Calculated properties

KAlF4 (space group I-4m2, no. 119)
functional: DFT-PBE
calculated band gap: 6.4 eV

GeTiO3 (space group Amm2, no. 38)
functional: HSE03
calculated band gap: 2.9 eV